Computed values

r²SCAN gives CaInGaTe2S2 in P1 a harmonic average of the effective mass of holes over crystal directions of 1.507 m0.
v2-sregTM predicts that Sn₂Pb₂S₂TeSe in Pm has a harmonic average of the effective mass of holes over crystal directions of 0.438 m0.
TASK predicts that ZrGeO4 in Cmmm has a harmonic average of the effective mass of holes over crystal directions of 1.728 m0.
r²SCAN gives Rb₂TeF₄Br₂ in I4/mmm a harmonic average of the effective mass of holes over crystal directions of 0.718 m0.
mBJ predicts that CuCdScS₃ in Cm (remark: doubtful) has a harmonic average of the effective mass of holes over crystal directions of 1.966 m0.
r²SCAN+D3(BJ) gives ZrSn2S5Se in P3m1 a harmonic average of the effective mass of holes over crystal directions of 0.607 m0.
LMBJ gives Tl3InF4 in I4mm a harmonic average of the effective mass of holes over crystal directions of 1.279 m0.
r²SCAN gives BNbO₄ in F4̄3m (remark: doubtful) a harmonic average of the effective mass of holes over crystal directions of 2.094 m0.
AK13 gives GaTaO₄ in C2/m (remark: doubtful) a harmonic average of the effective mass of holes over crystal directions of 2.737 m0.
TASK gives CdMg2SeTe2 in I-4m2 a harmonic average of the effective mass of holes over crystal directions of 0.503 m0.
TASK gives In₂GaAlSbP₃ in Pm a harmonic average of the effective mass of holes over crystal directions of 0.237 m0.
GGA-PBEsol gives RbAlO₂ in I4̄2d a harmonic average of the effective mass of holes over crystal directions of 1.804 m0, a GH of 30.61 GPa, a Young's modulus (Voigt–Reuss–Hill average) of 80.59 GPa, an elastic modulus C11 of 155.1 GPa and an elastic modulus C12 of 22.19 GPa.
HSE predicts that LiTiPtAl in F4̄3m (remark: doubtful) has a harmonic average of the effective mass of holes over crystal directions of 1.064 m0.
DFT-LDA gives Li₂AgCl₃ in Immm a harmonic average of the effective mass of holes over crystal directions of 1.467 m0.
r²SCAN gives Ag₂Ga₂SeSTe₂ in P1 a harmonic average of the effective mass of holes over crystal directions of 0.235 m0.
GGA-PBEsol predicts that CsMgH₂F in P4/mmm has a harmonic average of the effective mass of holes over crystal directions of 0.574 m0, a GH of 33.46 GPa, a Young's modulus (Voigt–Reuss–Hill average) of 80.08 GPa, an elastic modulus C11 of 66.41 GPa and an elastic modulus C12 of 27.69 GPa.
vdW-DF2 predicts that HgGeF₆ in R3̄ has a harmonic average of the effective mass of holes over crystal directions of 3.106 m0.
TM gives Al2Ga2PAsSb2 in Amm2 (remark: doubtful: the cell isn't fully relaxed) a harmonic average of the effective mass of holes over crystal directions of 0.167 m0.
r²SCAN predicts that LiYS2 in P-3m1 has a harmonic average of the effective mass of holes over crystal directions of 0.581 m0.
DFT-LDA gives Mg₂Zn₃S₄Se in R3m a harmonic average of the effective mass of holes over crystal directions of 0.380 m0.
r²SCAN predicts that In₂MnCdF₆ in Fm3̄m (remark: not the ground state; doubtful) has a harmonic average of the effective mass of holes over crystal directions of 1.967 m0.
r²SCAN+rVV10 predicts that CsRb₂InBrCl₃ in Pm (remark: doubtful) has a harmonic average of the effective mass of holes over crystal directions of 2.181 m0.
AM05 predicts that Mg₂Cd₂HgTe₅ in R3m has a harmonic average of the effective mass of holes over crystal directions of 0.197 m0.
r²SCAN gives BiGa₂Al₃As₆ in P3m1 (remark: doubtful: the gap is so narrow that the bands may be inverted) a harmonic average of the effective mass of holes over crystal directions of 0.303 m0.